Simulation summary

formula & theory & remark & result \\
\hline
LaScO3/KNb0.5Sb0.5O3 heterojunction on KTaO3(001) & a dielectric-dependent hybrid with spin–orbit coupling & - & valence band discontinuity ΔEv (positive if higher in LaScO3) 0.313 eV; calculated band gap Eg of LaScO3 6.200 eV; calculated band gap Eg of KNb0.5Sb0.5O3 4.470 eV \\
β-Al1.25In0.25Ga0.5O3/β-Al0.5Ga1.5O3 heterojunction on β-Al1.25In0.25Ga0.5O3(001) & a dielectric-dependent hybrid with spin–orbit coupling & this method failed a lab check: barrier for holes & valence band discontinuity ΔEv (positive if higher in β-Al1.25In0.25Ga0.5O3) -0.179 eV \\
Ge0.96875Sn0.03125/ZnSe0.75Te0.25 heterojunction on GaAs(110) & HSE06 with spin–orbit coupling & - & valence band discontinuity ΔEv (positive if higher in Ge0.96875Sn0.03125) 1.156 eV; calculated band gap Eg of Ge0.96875Sn0.03125 0.579 eV; calculated band gap Eg of ZnSe0.75Te0.25 1.953 eV \\
Ca0.5Pb0.5HfO3/PbSnO3 heterojunction on Ca0.5Pb0.5HfO3(001) & a dielectric-dependent hybrid with spin–orbit coupling & - & valence band discontinuity ΔEv (positive if higher in Ca0.5Pb0.5HfO3) 0.442 eV; calculated band gap Eg of Ca0.5Pb0.5HfO3 4.387 eV; calculated band gap Eg of PbSnO3 3.009 eV \\
β-Al0.5In0.25Ga1.25O3/β-Al0.25In0.25Ga1.5O3 on β-Al0.5In0.25Ga1.25O3(010) & a dielectric-dependent hybrid with spin–orbit coupling & this method failed a lab check: barrier for holes & valence band discontinuity ΔEv (positive if higher in β-Al0.5In0.25Ga1.25O3) 0.073 eV \\
Zn0.625Mg0.375S0.5Se0.5/GaAs on GaAs(110) & HSE06 with spin–orbit coupling & - & valence band discontinuity ΔEv (positive if higher in Zn0.625Mg0.375S0.5Se0.5) -1.564 eV; calculated band gap Eg of Zn0.625Mg0.375S0.5Se0.5 3.008 eV; calculated band gap Eg of GaAs 1.304 eV \\
PbSn0.75Ti0.25O3/CaZrO3 heterojunction on LaInO3(001) & a dielectric-dependent hybrid with spin–orbit coupling & - & valence band discontinuity ΔEv (positive if higher in PbSn0.75Ti0.25O3) 0.876 eV; calculated band gap Eg of PbSn0.75Ti0.25O3 3.311 eV; calculated band gap Eg of CaZrO3 5.945 eV \\
Al0.375Ga0.625N/In0.0625Ga0.9375N heterojunction on GaN(0001) & HSE06 with spin–orbit coupling & this method failed a lab check: barrier for holes & valence band discontinuity ΔEv (positive if higher in Al0.375Ga0.625N) -0.314 eV \\